Simulation summary

formula & symmetry & method & result \\
\hline
BiPdTe & P2$_{1}$3 & r2SCAN+rVV10 & bismuth 6s occupation number per atom 1.9; occupied Bi 6s band center relative to the Fermi level -11.07 eV; bismuth 6p occupation number per atom 2.9; occupied Bi 6p band center relative to the Fermi level -3.26 eV; palladium 4d occupation number per atom 9.2; occupied Pd 4d band center relative to the Fermi level -3.46 eV \\
Na$_{3}$Sb$_{3}$O$_{6}$(AsO$_{4}$)$_{2}$ & P2$_{1}$/c & DFT (r2SCAN) & antimony 5s occupation number per atom 0.7; DOS-weighted average of E − E$_{VBM}$ over occupied Sb 5s states -8.28 eV; antimony 5p occupation number per atom 1.1; DOS-weighted average of E − E$_{VBM}$ over occupied Sb 5p states -4.81 eV; arsenic 4s occupation number per atom 0.5; DOS-weighted average of E − E$_{VBM}$ over occupied As 4s states -8.61 eV \\
Ba$_{3}$Ir$_{2}$Zn$_{7}$ & I4/mmm & DFT (r2SCAN) & barium 5p occupation number per atom 6.0; occupied Ba 5p band center relative to the Fermi level -14.28 eV; iridium 5d occupation number per atom 8.7; occupied Ir 5d band center relative to the Fermi level -2.55 eV; zinc 3d occupation number per atom 10; occupied Zn 3d band center relative to the Fermi level -7.09 eV \\
Mo$_{12}$Ga$_{2}$AlSi & Pmmm & DFT (r2SCAN) & aluminum 3p occupation number per atom 2.2; occupied Al 3p band center relative to the Fermi level -3.29 eV; silicon 3p occupation number per atom 2.8; occupied Si 3p band center relative to the Fermi level -4.29 eV \\
Hf$_{2}$Si & P6$_{3}$/mmc & DFT (r2SCAN) & hafnium 5d occupation number per atom 3.2; occupied Hf 5d band center relative to the Fermi level -2.21 eV; silicon 3p occupation number per atom 2.9; occupied Si 3p band center relative to the Fermi level -3.47 eV \\
Rb$_{2}$PbIn$_{2}$O$_{6}$ & C2/m & DFT (r2SCAN) & rubidium 4p occupation number per atom 5.9; DOS-weighted average of E − E$_{VBM}$ over occupied Rb 4p states -9.39 eV; lead 6s occupation number per atom 1.0; DOS-weighted average of E − E$_{VBM}$ over occupied Pb 6s states -6.25 eV; lead 6p occupation number per atom 0.9; DOS-weighted average of E − E$_{VBM}$ over occupied Pb 6p states -2.62 eV \\
perovskite KCoF$_{3}$ & Pm$\bar{3}$m & r2SCAN+U & potassium 3p occupation number per atom 6.0; DOS-weighted average of E − E$_{VBM}$ over occupied K 3p states -11.80 eV; cobalt 3d occupation number per atom 7.1; DOS-weighted average of E − E$_{VBM}$ over occupied Co 3d states -2.15 eV; fluorine 2p occupation number per atom 5.8; DOS-weighted average of E − E$_{VBM}$ over occupied F 2p states -3.82 eV \\
rhombohedral LaScCu2 & R-3m, no. 166 & DFT (r2SCAN) & lanthanum 5d occupation number per atom 2.5; occupied La 5d band center relative to the Fermi level -1.85 eV; lanthanum 4f occupation number per atom 0.1; occupied La 4f band center relative to the Fermi level -1.63 eV; scandium 3d occupation number per atom 1.8; occupied Sc 3d band center relative to the Fermi level -1.65 eV \\
AlPoAt & P21/c & r2SCAN+rVV10 & aluminum 3p occupation number per atom 1.8; DOS-weighted average of E − E$_{VBM}$ over occupied Al 3p states -4.13 eV; polonium 6p occupation number per atom 4.2; DOS-weighted average of E − E$_{VBM}$ over occupied Po 6p states -2.14 eV; astatine 6p occupation number per atom 5.2; DOS-weighted average of E − E$_{VBM}$ over occupied At 6p states -1.63 eV \\
Ba12GaSi3S20 & Pm & r2SCAN+rVV10 & sulfur 3p occupation number per atom 5.1; DOS-weighted average of E − E$_{VBM}$ over occupied S 3p states -1.87 eV \\
Mg$_{2}$Zr$_{3}$Ag$_{2}$ & Cmmm & DFT (r2SCAN) & zirconium 4d occupation number per atom 3.1; occupied Zr 4d band center relative to the Fermi level -1.42 eV; silver 4d occupation number per atom 9.8; occupied Ag 4d band center relative to the Fermi level -5.46 eV \\
Sr$_{3}$TaN$_{3}$ & P6$_{3}$/m & DFT (r2SCAN) & tantalum 5d occupation number per atom 3.3; DOS-weighted average of E − E$_{VBM}$ over occupied Ta 5d states -2.18 eV; nitrogen 2p occupation number per atom 4.5; DOS-weighted average of E − E$_{VBM}$ over occupied N 2p states -2.23 eV \\